Calculated properties

Calculations on a Ga atom (bonded to 4 O; 3.98 Å from the defect) at interstitial H (charge -1; as a hydroxyl; nearest metals Zn at 2.4 Å, Zn at 2.5 Å, Zn at 2.6 Å, In at 3.1 Å and Ga at 3.3 Å) in reduced-density amorphous InGaZnO4 (ρ = 5.24 g cm⁻³) with HSE06 on r2SCAN geometries (remark: such values missed their lab check; a learned potential made the glass; metals trap two of the electrons, and in HSE06 such forms are almost never as stable as charge +1; includes a lasting rearrangement of the glass) yield a ⁷¹Ga quadrupolar coupling constant C_Q of 23.9 MHz.